* gas-phase ligand-exchange reaction RhCl3 + GeH4 → RhHCl2 + GeH3Cl: PW6B95-D3(BJ)//ωB97X-D3(BJ) (remark: not checked against measurements; a ground state's spin is unsure) enthalpy change of the reaction at 298 K -82.8 kJ/mol
* reaction of Pt(acac)2 with SiH2I2 in the gas phase to give Pt(acac)I and SiH2IOC(CH3)(CHC(CH3)(O)), acac: acetylacetonate: r2SCAN-D4//ωB97X-D3(BJ) (remark: not checked against measurements) enthalpy change of the reaction at 298 K 98.0 kJ/mol
* gas-phase formation of Rh(CH3CH2O)Cl2 and HCl from RhCl3 and CH3CH2OH by protonolysis: PBE0-D3(BJ)//ωB97X-D3(BJ) (remark: the same calculation in ωB97M-V missed its lab check on transition metals' reaction enthalpies; a ground state's spin is unsure) enthalpy change of the reaction at 298 K 8.6 kJ/mol
* protonolysis reaction Ga(CH3)3 + (CH3)2NNH2 → Ga(CH3N(CH3)NH)(CH3)2 + CH4 in the gas phase: ωB97M-V//ωB97X-D3(BJ) enthalpy change of the reaction at 298 K -69.9 kJ/mol, molar Gibbs energy change on reaction at 100 °C and a pressure of 1 bar -55.8 kJ/mol, molar Gibbs energy change on reaction at 200 °C and a pressure of 1 bar -51.6 kJ/mol, molar Gibbs energy change on reaction at 300 °C and a pressure of 1 bar -47.3 kJ/mol, molar Gibbs energy change on reaction at 400 °C and a pressure of 1 bar -42.9 kJ/mol
* the gas-phase ligand exchange BCl2CH2CH3 + Zn(C2H5)2 → BCl(CH2CH3)2 + Zn(C2H5)Cl: r2SCAN-D4//ωB97X-D3(BJ) (remark: not checked against measurements) enthalpy change of the reaction at 298 K -92.3 kJ/mol
* homogeneous gas reaction TaBr5 + SiHCl → Ta(SiHBrCl)Br4 (bond insertion): PW6B95-D3(BJ)//ωB97X-D3(BJ) (remark: the same calculation in ωB97M-V missed its lab check on transition metals' reaction enthalpies; the bond is only partly broken in the product) enthalpy change of the reaction at 298 K -186.2 kJ/mol
* gas-phase protolysis Rh(hfac)(CO)2 + CH3CH(CH3)OH → Rh(CH3CH(CH3)O)(CO)2 + Hhfac, Hhfac: hexafluoroacetylacetone (enol), hfac: hexafluoroacetylacetonate: r2SCAN-D4//ωB97X-D3(BJ) (remark: the same calculation in ωB97M-V missed its lab check on transition metals' reaction enthalpies) enthalpy change of the reaction at 298 K 122.9 kJ/mol
* gas-phase ligand-exchange reaction TiI4 + GeH4 → TiHI3 + GeH3I: r2SCAN-D4//ωB97X-D3(BJ) (remark: not checked against measurements) enthalpy change of the reaction at 298 K 106.8 kJ/mol
* homogeneous gas-phase step Ir(Me-amd)(CO)2 + O ⟶ Ir(CH3NC(CH3)NCH2)(CO)2 + OH, with Me-amd = N,N'-dimethylacetamidinate, Me-amd: N,N'-dimethylacetamidinate: PBE0-D3(BJ)//ωB97X-D3(BJ) (remark: the same calculation in ωB97M-V missed its lab check on transition metals' reaction enthalpies) enthalpy change of the reaction at 298 K -69.4 kJ/mol
* gas-phase formation of In(CH3O)2Cl and HCl from In(CH3O)Cl2 and CH3OH by protonolysis: PBE0-D3(BJ)//ωB97X-D3(BJ) enthalpy change of the reaction at 298 K 87.8 kJ/mol
* gas-phase silylation reaction YCl3 + SiH2Cl2 → Y(SiHCl2)Cl2 + HCl: r2SCAN-D4//ωB97X-D3(BJ) (remark: not checked against measurements; a species has a lower isomer; an atom bridges the metal and another atom in the product) enthalpy change of the reaction at 298 K 158.6 kJ/mol
* gas-phase formation of ScH3 and HBr from ScH2Br and H2 by protonolysis: ωB97M-V//ωB97X-D3(BJ) (remark: this method missed its lab check on transition metals' reaction enthalpies) enthalpy change of the reaction at 298 K 215.3 kJ/mol, molar Gibbs energy change on reaction at 100 °C and a pressure of 1 bar 211.7 kJ/mol, molar Gibbs energy change on reaction at 200 °C and a pressure of 1 bar 211.0 kJ/mol, molar Gibbs energy change on reaction at 300 °C and a pressure of 1 bar 210.5 kJ/mol, molar Gibbs energy change on reaction at 400 °C and a pressure of 1 bar 210.1 kJ/mol